crystal	symmetry	system	method	remark	result
orthorhombic LaVAl₂	Pmma	-	r²SCAN	-	largest atomic moment 1.61 μB; magnetisation 0.03 T; size of the spin polarisation at Fermi level 11 %
orthorhombic Pb₃CdZn₂O₆(OH)₆	Pnc2	-	HSE06	-	calculated band gap with spin-orbit coupling 1.60 eV
orthorhombic GaO	Pnnm	-	the learned potential PET-MAD, at its own relaxed structure and not DFT's	-	volume in a learned potential, at its own relaxed structure 15.09 Å³ per atom; formation energy in a learned potential, at its own relaxed structures -1.707 eV per atom; energy above rivals in a learned potential, at its own relaxed structures 38 meV per atom
Ta2VN5	Pm	-	r²SCAN	-	largest atomic moment 1.28 μB; magnetisation 0.00 T; size of the spin polarisation at Fermi level 0.00 %
TiWSi	Fmmm	-	r²SCAN	-	largest atomic moment 0.24 μB; magnetisation 0.00 T; size of the spin polarisation at Fermi level 0.00 %; lead of parallel spins over the best other order -5.1 meV per magnetic atom
monoclinic ZrRu₂O₅	P2₁/c	-	r²SCAN	-	calculated band gap 0.00 eV
monoclinic NH₄CrI₃	Cc	-	HSE06	-	calculated least direct gap 2.44 eV
trigonal BaMnFe₄O₈	P31c	-	r²SCAN+U	-	shear modulus 53 GPa; Young's modulus 141 GPa
Bi2PdHfSe6	P21	-	r²SCAN+rVV10	-	volume 25.8 Å³ per atom
monoclinic HfTi₇MnB₁₈	C2	-	r²SCAN	-	shear modulus 247 GPa; Young's modulus 556 GPa
LiLa2TaO6	P21/c	-	an optimally tuned hybrid with spin-orbit coupling	-	calculated band gap 6.20 eV
monoclinic BaMnO₂	C2/c	-	HSE06	-	calculated band gap 1.53 eV
orthorhombic SrAgNbO₄	Pmc2₁	-	r²SCAN	-	volume 15.4 Å³ per atom
Lu2RuO6	I41/acd	-	r²SCAN	-	density 8.32 g/cm³; energy above competing phases 61 meV/atom; cohesive energy 6.09 eV/atom
orthorhombic Sc₂Au₄ZnAl	Pmma	-	r²SCAN	-	net moment 0.00 μB per atom
tetragonal Ba₃NiO₅	I4/mcm	-	r²SCAN	-	energy of formation -2.24 eV per atom
Bi2PdHfO6	Pc	-	r²SCAN+rVV10	-	energy of formation -1.91 eV per atom
triclinic CoSc₂VN₄	P1̄	-	r²SCAN	the magnetic order is undecided	largest atomic moment 1.91 μB; magnetisation 0.00 T; size of the spin polarisation at Fermi level 0.00 %; lead of parallel spins over the best other order -1 meV per magnetic atom
Co4GeSi	Pna21	-	PBEsol	-	shear modulus 89 GPa; Young's modulus 236 GPa
orthorhombic Mn₃Ni₂Be₂₀Al₅	Imm2	-	r²SCAN	-	shear modulus 147.7 GPa; Young's modulus 323 GPa
monoclinic ZrWN₂	C2/m	(3 1 1̄) facet	r²SCAN	-	work function 3.62 eV
triclinic YRuVO₆	P1̄	-	r²SCAN	-	largest atomic moment 0.69 μB; magnetisation 0.00 T; lead of parallel spins over the best other order -9 meV per magnetic atom
rhombohedral CdTh₅S₄	R3̄m	-	r²SCAN	-	energy of formation -1.59 eV per atom
triclinic Cu₃VO₆	P1̄	-	r²SCAN	-	energy of formation -1.33 eV per atom
Ni5Fe6SiO16	P2/m	-	r²SCAN	-	bulk modulus 204 GPa
tetragonal CoGa₄Al	I4/mcm	-	r²SCAN	-	volume 15.3 Å³ per atom
triclinic Al₂TaO₅	P1	-	r²SCAN	-	net moment 0.00 μB per atom
monoclinic YMgCo₂	P2/m	double counting: fixed, bands: pbesol, kelvin: 600	PBEsol+DMFT at 600 K with a fixed double counting, paramagnetic	-	paramagnet's gap by DMFT 0.0 eV; mass enhancement by DMFT 2.18; electronic heat capacity coefficient γ by DMFT, per formula unit 58.9 mJ/(mol K²); paramagnet's largest lasting local moment along one axis by DMFT 0.83 μB; largest instantaneous local moment along one axis by DMFT 1.59 μB
Be15Al4O21	P31m	(10-10) surface	r²SCAN	-	surface energy 1.54 J/m²
tetragonal TmScMn₂C₂	P4̄m2	-	r²SCAN	-	density 6.46 g/cm³; energy above competing phases 40 meV/atom; states at Fermi level 0.26 per eV per atom
monoclinic ZrTaV₂Se₆	P2₁	-	r²SCAN+rVV10	-	density 6.80 g/cm³; energy above competing phases 38 meV/atom; cohesive energy 5.20 eV/atom; states at Fermi level 0.25 per eV per atom
monoclinic Cu₃O₂(BO₃)	P2₁/c	-	r²SCAN+U	-	shear modulus 46 GPa; Young's modulus 115 GPa